Calculated properties

According to DFT (PBEsol), tetragonal Li2CAs2 [I4/mmm, tetragonal] (remark: doubtful) has an electron effective mass of 0.20 electron masses.
At the AM05+U level, ZnAl2SnN4 [P1] (remark: doubtful: it includes the strain energy of another functional's geometry) shows an energy relative to the Pm order with 46% unlike pairs of -3.823 meV/atom.